{"formula": "Ti2Fe2Rh2InGa", "sg": "P-4m2", "xc": "r²SCAN", "volume [Å³/atom]": 14.5}
{"formula": "HfS₄Sc₂", "sg": "Cmmm", "xc": "r²SCAN", "volume [Å³/atom]": 19.7}
{"formula": "AuCl₄Mn", "sg": "C2/c", "xc": "r2SCAN+U+rVV10", "volume [Å³/atom]": 28.2}
{"formula": "Ag₆MgZn₈", "sg": "R3̄", "xc": "r²SCAN", "volume [Å³/atom]": 16.6}
{"formula": "Ga₂MgPt₂Y", "sg": "P3̄m1", "xc": "r²SCAN", "volume [Å³/atom]": 18.2}
{"formula": "IrMn₄W", "sg": "F4̄3m", "xc": "r²SCAN", "volume [Å³/atom]": 12.7}
{"formula": "Cu₁₅Mg₂Y₂", "sg": "R3̄m", "xc": "r²SCAN", "volume [Å³/atom]": 14.0}
{"formula": "F₈Ra₂Tc", "sg": "C2/m", "xc": "r²SCAN", "volume [Å³/atom]": 19.4}